Calculated properties

formula	symmetry	method	remark	formation enthalpy [eV/atom]
NbWSi4	C2/m	PET-MAD-S 1.6 (machine-learned potential)	-	-0.4
MgCdZn4O6	P3m1	GGA-PBEsol	-	-1.6
ScInGa2O6	R3	r²SCAN	doubtful: it includes the strain energy of another functional's geometry	-2.4
Mn2ZnCuIn8	P422	PW91	doubtful: it includes the strain energy of another functional's geometry	0.1